one Co atom on free-standing monolayer h-BN with a four-atom hole (one N and its three neighbours) whose 6 rim atoms are replaced by O by RPBE on r²SCAN+rVV10 geometries (remark: not checked against measurements; assumes that the spin changes freely) => barrier to pass through the sheet from where it lands 0.76 eV
single Pd atom on unsupported graphene with a six-carbon hole (one ring) functionalized with H, one per rim atom on all 6 rim atoms by r²SCAN+rVV10 (remark: not checked against measurements) => barrier to pass through the sheet from where it lands 0.71 eV
one Co atom on suspended graphene bearing a triple-vacancy defect by r²SCAN+rVV10 (remark: not checked against measurements; leaving the opening costs more) => barrier to pass through the sheet from where it lands 0.01 eV
one W atom on an ideal, vacancy-free InSe ML membrane (freestanding) by HSE06+rVV10 on r²SCAN+rVV10 geometries (remark: not checked against measurements; a trap on the path costs more to leave) => barrier to pass through the sheet from where it lands 0.11 eV